First-principles data

At the optB88-vdW//rev-vdW-DF2 level, acac ligand loss from Al(acac)* to give Al* + acac* on Ru(10-11) (acac: acetylacetonate) (remark: the same calculation in rev-vdW-DF2 missed its lab check; the barrier may be too low, as DFT didn't follow the whole path) shows an activation barrier from the adsorbed reactant of 1.45 eV.